Calculated properties

Crystal & Space group & Case & Theory & Result \\
\hline
TiAgZnAl & Pmmm, no. 47 & - & r2SCAN & electronic density of states near the Fermi level (within about 0.2 eV) 0.638 states/eV per atom; Fermi-surface average of v_F 4.122 10⁵ m/s \\
AgCu₂AuSn₂ & I4mm, no. 107 & +5.4% shear, axes [110] and [001] & MS0 & electronic density of states near the Fermi level (within about 0.2 eV) 0.304 states/eV per atom \\
ZrNiGe & P-62m, no. 189 & - & PBEsol & electronic density of states near the Fermi level (within about 0.2 eV) 0.544 states/eV per atom; Voigt–Reuss–Hill shear modulus 75.57 GPa; isotropic Young's modulus in the Voigt–Reuss–Hill (VRH) scheme 196.7 GPa; elastic stiffness c11 232.9 GPa; elastic stiffness c12 125.2 GPa; elastic stiffness c13 128.2 GPa \\
CdCu₄O₅ & I-4m2, no. 119 & - & LDA & electronic density of states near the Fermi level (within about 0.2 eV) 0.990 states/eV per atom \\
YScCTe & P6₃mc, no. 186 & constrained to the YScCSe lattice & LDA & electronic density of states near the Fermi level (within about 0.2 eV) 0.220 states/eV per atom \\
Ni3Ga & Pm-3m & - & mBEEF & electronic density of states near the Fermi level (within about 0.2 eV) 0.488 states/eV per atom; Fermi-surface average of v_F 3.253 10⁵ m/s; degree of spin polarisation around E_F -55.85 %; maximum spin magnetic moment on a single atom 0.378 μ_B \\
TaWGeSi₃ & P4mm, no. 99 & biaxially strained by -1.6% in the (100) plane & r²SCAN+SOC & electronic density of states near the Fermi level (within about 0.2 eV) 0.214 states/eV per atom \\
MgSc2Ir & Fm-3m & - & AM05+SOC & electronic density of states near the Fermi level (within about 0.2 eV) 0.768 states/eV per atom; Fermi-surface average of v_F 2.684 10⁵ m/s \\